Simulation summary

HSE run on GeSi5 (C222) finished: distance from Ge to its farthest first-shell neighbor = 2.393 Å
BEEF-vdW run on HoCo3Cu2 (P6/mmm, No. 191) finished: ΔEf = -0.1 eV per atom